* acetylacetonato complex Ir(acac)(CO)2 adsorbed on the (100) face of iridium, acac: acetylacetonate: rev-vdW-DF2 longest Ir-C bond length within the adsorbate 2.05 Å